formula	symmetry	case	theory	remark	result
NaLi2AsO4	Pmn2_1	p-type transport	HSE06 with spin–orbit coupling	The holes are so heavy that they may hop rather than move in bands, which the calculation assumes	Seebeck coefficient S at T = 600 K and doping concentration 1e+18 cm⁻³ 847 uV/K; Seebeck coefficient S at T = 600 K and doping concentration 1e+19 cm⁻³ 649 uV/K; Seebeck coefficient S at T = 600 K and doping concentration 1e+20 cm⁻³ 451 uV/K; Seebeck coefficient S at T = 600 K and doping concentration 1e+21 cm⁻³ 259 uV/K
Sr3In5	Cmcm	-	r2SCAN	-	ħω_max 19 meV